monoclinic InGa3Al2N6 (P2, monoclinic), neutral Vac_{N} defect (next to 1 Al, 2 Ga and 1 In), simulation box of 24 atoms
functional: PBEsol+D3(BJ)
remark: doubtful: the moment doesn't fit the electron count, so bands are partly filled on this k-mesh
theoretical widest gap in the density of states around EF: 1.599 eV
theoretical energy gap between occupied and unoccupied states: 0.000 eV

Cr4TiSe8 (P-3m1), As substituting for Se (4-fold site), 1 in 16
functional: DFT (PBEsol)
ΔE_sub: 0.9 eV

tetragonal Sc2Pt10SiGe (I4/mmm, tetragonal)
functional: DFT (r2SCAN)
formation energy per atom: -0.9 eV/atom

CaIn2SnBi2 (Pmc21)
functional: DFT-LDA
remark: doubtful: it includes the strain energy of another functional's geometry
formation energy per atom: -0.2 eV/atom

wolframite-type GaTaO4, Pt_{Ga} defect, substitution level 1/4
functional: r2SCAN+D3(BJ)
net spin magnetisation per cell: 1 μ_B
maximum local spin moment: 0.545 μ_B

cubic Cs2NaTiF6 (Fm-3m, cubic), (110) surface, 12.3 Å thick
functional: hybrid DFT (HSE06)
ionisation energy: 4.2 eV

monoclinic Pt4CuAl3 (C2/m, monoclinic), Ga_{Al} defect (next to 4 Al and 8 Pt), substitution level 1/12
functional: hybrid DFT (HSE06)
density of states within about 0.4 eV of the Fermi energy: 0.178 states/eV per atom

TiWSi (Pnma), Mg substituting for Ti, 1 in 8
functional: DFT (r2SCAN)
ΔE_sub: 1.9 eV

monoclinic La4MoSeS2Te8 (Cm, monoclinic)
functional: rev-vdW-DF2
theoretical Eg: 0.0 eV

tetragonal ordered Cd0.2Hg0.8Te (I-4, tetragonal)
functional: DFT (r2SCAN)
formation energy per atom: -0.3 eV/atom

tetragonal Ti3WIr2 (P4/mmm, tetragonal), (110) surface, 8.8 Å thick
functional: rev-vdW-DF2
work function Φ: 4.6 eV

L10 VRh, Nb_{Rh} defect, substitution level 1/16
functional: DFT (PBEsol)
density of states within about 0.4 eV of the Fermi energy: 1.020 states/eV per atom

monoclinic ordered Mg0.4Zn0.6O (C2, monoclinic)
functional: AM05
average volume per atom: 12 Å3/atom

CoSn2 (I4/mcm), Ti substituting for Co, 1 in 8
functional: PBEsol+DMFT
largest lasting magnetic moment of any d shell in the paramagnetic regime: 0.228 μ_B
largest unscreened (instantaneous) d-shell local moment: 1.675 μ_B

orthorhombic MgCoAs (Pnma, orthorhombic), (010) surface, 5.9 Å thick
functional: PET-OMat-S (machine-learned potential)
surface energy σ: 1.0 J m-2

orthorhombic Ca3ZnO4 (Cmmm, orthorhombic)
functional: DFT (r2SCAN)
lattice constant a: 6.578 Å
cell parameter along the b axis: 9.407 Å
length of lattice vector c: 3.314 Å

trigonal Ba2NiF6 (P-3m1, trigonal), (10-10) surface, 9.9 Å thick
functional: PBEsol+DMFT
theoretical Eg: 7.5 eV

Ba3CaRu2O9 (P63/mmc)
functional: TASK
remark: not the ground state
maximum local spin moment: 1.365 μ_B

rhombohedral Mn3Sb2 (R-3m, rhombohedral)
functional: SevenNet-l3i5 (machine-learned potential)
bulk elastic modulus: 99 GPa

trigonal WMoSi2C4 (P3m1, trigonal), (11-20) surface, 6.2 Å thick
functional: DFT (r2SCAN)
density of states within about 0.2 eV of the Fermi energy: 0.276 states/eV per atom

rhombohedral ordered In0.25Al0.75N (R3m, rhombohedral), (11-20) surface, 6.4 Å thick
functional: hybrid DFT (HSE06)
electron affinity: 3.5 eV

hexagonal HfZrSbAs (P63mc, hexagonal)
functional: DFT (r2SCAN)
lattice constant a: 3.921 Å
length of lattice vector c: 13.24 Å

TaMoS2Se2, P_{S} defect (next to 2 Mo and 1 Ta) in a sheet, substitution level 1/12
functional: r2SCAN+SOC
remark: doubtful: it includes the strain energy of another functional's geometry
ΔE_sub: 1.7 eV

β-Al2TiO5 (Cmcm, orthorhombic)
functional: DFT-LDA
theoretical widest gap in the density of states around EF: 3.030 eV
theoretical energy gap between occupied and unoccupied states: 3.030 eV

cubic RuIr3 (Pm-3m, cubic)
functional: PBEsol+DMFT
largest lasting magnetic moment of any d shell in the paramagnetic regime: 0.149 μ_B
largest unscreened (instantaneous) d-shell local moment: 1.565 μ_B
QP mass enhancement: 1.063

tetragonal Ta4CuTe4Se4 (I-4m2, tetragonal), Ru_{Ta} defect, substitution level 1/8
functional: hybrid DFT (HSE06)
remark: doubtful: the cell isn't fully relaxed
ΔE_sub: 0.2 eV

orthorhombic FePtMn2Ni4 (Amm2, orthorhombic)
functional: DFT (r2SCAN)
magnetic moment: 1.7 μ_B/atom

rhombohedral NiB4 (R-3m, rhombohedral), (11-20) surface, 7.2 Å thick
functional: HSE12s
theoretical Eg: 0.0 eV

rhombohedral Na2Li2SrP2 (R-3m, rhombohedral)
functional: HSE12s
theoretical Eg: 1.7 eV

orthorhombic CaYRhGa (Amm2, orthorhombic), Pb_{Ga} defect, with 14.3% lead
functional: DFT (r2SCAN)
density of states within about 0.4 eV of the Fermi energy: 0.656 states/eV per atom

rhombohedral ordered Hg0.6Zn0.4Te (R3m, rhombohedral), (11-20) surface, 6.7 Å thick
functional: DFT (PBEsol)
ionisation energy: 5.0 eV

Ca2LaAu2, (101) film, about 8 Å thick (on the ordered crystal's own axes), with Sr for the outermost Ca
functional: HSE12s
theoretical Eg: 0.0 eV